r2SCAN on HSE06 geometries gives a carbon–platinum defect pair (Cᵢ–Pt(Si)) in diamond cubic silicon (charge -1, spin 1/2, about Cs symmetry, nucleus: Si with 1 C at 1.81 Å and 3 Si at 2.34 to 2.42 Å, 1.81 Å from the atom with the most spin) (remark: the isotropic part lacks core polarization) a ²⁹Si Fermi contact term of 33.2 MHz and an anisotropic ²⁹Si hyperfine constant b (A∥ = a + 2b) of -0.92 MHz.

PBEsol on HSE06 geometries predicts that F on C's site next to a vacancy of C in 4H-SiC (space group P63mc) (4H polytype, charge +2, spin 1/2, on the quasi-cubic site of C and the quasi-cubic site of C, about C1 symmetry, nucleus: Si with 3 C at 1.86 to 1.91 Å and 1 Si at 2.60 Å, 3.2 Å from the atom with the most spin) (remark: the isotropic part lacks core polarization) has a ²⁹Si Fermi contact term of -183 MHz and an anisotropic ²⁹Si hyperfine constant b (A∥ = a + 2b) of -20.7 MHz.